Simulation summary

Q: What does transition-state theory on ωB97M-V//r²SCAN+rVV10 give for the reaction O-H* + HfCpCl3 → O-Hf(C5H5)Cl2* + HCl (HfCpCl3 = trichloro(cyclopentadienyl)hafnium) on methylated a-SiO2 (SiOCH model) with 2.8 Si-CH3 and 1.4 OH per nm² (cell footprint 1.45 nm², gas pressure set to 10 Pa) (remark: not checked against measurements; one patch of a glass that a learned potential made; the slab may have a lower form)?
A: The −kB d ln k_des/d(1/T) of the gaseous product at 250 °C is 0.25 eV and the log10(k_des/s⁻¹) of the gaseous product at 250 °C is 12.4.

Task: estimate the transition-state theory on rev-vdW-DF2//r²SCAN+rVV10 result for the reaction N-H* + MoO2Cl2 → N-MoO2Cl* + HCl at a full inhibitor layer of CF3C2H4SH (bound by CF3C2H4SH + NH2* → C3H4SF3* + NH3; 3.4 per nm²), less one molecule per cell, on amorphous Si3N4 with 4.3 NH2 and 4.3 NH per 100 Å² of surface (cell footprint 1.16 nm², gas pressure set to 10 Pa) (remark: not checked against measurements; its edge-sharing tetrahedra may be unusually reactive; one patch of a glass that a learned potential made; the reference layer relaxed to a lower form; the slab has a lower form; with estimated vibrations).
Answer: −kB d ln k_des/d(1/T) of the gaseous product at 400 °C 0.44 eV and log10(k_des/s⁻¹) of the gaseous product at 400 °C 12.7

Task: estimate the transition-state theory on HSE06-D3(BJ)//r²SCAN+rVV10 result for the reaction O-H* + SiPh(OMe)3 → O-SiPh(OMe)2* + MeOH (SiPh(OMe)3 = trimethoxy(phenyl)silane) on amorphous Al2O3 with 7.2 OH/nm² (cell footprint 2.22 nm², gas pressure set to 10 Pa) (remark: not checked against measurements; one patch of a glass that a learned potential made; the slab has a lower form; with estimated vibrations).
Answer: −kB d ln k_des/d(1/T) of the gaseous product at 250 °C 0.68 eV and log10(k_des/s⁻¹) of the gaseous product at 250 °C 10.0

Task: estimate the transition-state theory on r²SCAN+rVV10 result for the reaction O-H* + Hf(MeCp)2Me2 → O-Hf(MeCp)2Me* + CH4 (Hf(MeCp)2Me2 = dimethylbis(methylcyclopentadienyl)hafnium) on amorphous Ta2O5 with 4.7 OH/nm² (cell footprint 1.27 nm², gas pressure set to 10 Pa) (remark: not checked against measurements; one patch of a glass that a learned potential made; the slab has a lower form).
Answer: −kB d ln k_des/d(1/T) of the gaseous product at 250 °C 0.15 eV, log10(ν_des / s⁻¹) of the gaseous product at 250 °C 13.2 and log10(k_des/s⁻¹) of the gaseous product at 250 °C 11.8

Task: estimate the transition-state theory on rev-vdW-DF2//r²SCAN+rVV10 result for the reaction O-H* + SiMe2(nBu)(NMe2) → O-SiMe2(nBu)* + HNMe2 (SiMe2(nBu)(NMe2) = butyl(dimethylamino)dimethylsilane) on amorphous HfO2 with 6.7 OH/nm² (cell footprint 1.19 nm², gas pressure set to 10 Pa) (remark: not checked against measurements; one patch of a glass that a learned potential made).
Answer: −kB d ln k_des/d(1/T) of the gaseous product at 250 °C 0.74 eV and log10(k_des/s⁻¹) of the gaseous product at 250 °C 9.4

Task: estimate the transition-state theory on rev-vdW-DF2//r²SCAN+rVV10 result for the reaction O-H* + Hf(NMe2)4 → O-Hf(NMe2)3* + HNMe2 (Hf(NMe2)4 = tetrakis(dimethylamido)hafnium) at a full inhibitor layer of aniline (bound by aniline + OH* → C6H6N* + H2O; 2.7 per nm²), less one molecule per cell, on amorphous TiO2 with 4.1 OH/nm² (cell footprint 1.46 nm², gas pressure set to 10 Pa) (remark: not checked against measurements; one patch of a glass that a learned potential made; the separated products may be too high; with estimated vibrations).
Answer: −kB d ln k_des/d(1/T) of the gaseous product at 250 °C 0.96 eV and log10(k_des/s⁻¹) of the gaseous product at 250 °C 8.8

Q: What does transition-state theory on rev-vdW-DF2//r²SCAN+rVV10 give for the reaction C4H7O* + H2 → butanal + H* at a full inhibitor layer of butanal (bound by butanal → C4H7O* + ½ H2; 5.9 per nm²) on pristine Mo(110) (cell footprint 1.54 nm², gas pressure set to 10 Pa) (remark: r2SCAN+rVV10 missed its lab check on layers' densities and losses; the reference surface relaxed to a lower form)?
A: The −kB d ln k_des/d(1/T) of the gaseous product at 250 °C is 1.50 eV and the log10(k_des/s⁻¹) of the gaseous product at 250 °C is 4.8.

Task: estimate the transition-state theory on rev-vdW-DF2//r²SCAN+rVV10 result for the reaction OH* + BuPO3H2 → O2P(OH)Bu* + H2O (BuPO3H2 = butylphosphonic acid) on hydroxylated m-ZrO2(-111) with 4.5 bridging OH/nm² (cell footprint 1.33 nm², gas pressure set to 10 Pa) (remark: not checked against measurements; an upper limit; with estimated vibrations).
Answer: −kB d ln k_des/d(1/T) of the gaseous product at 250 °C 1.21 eV and log10(k_des/s⁻¹) of the gaseous product at 250 °C 4.7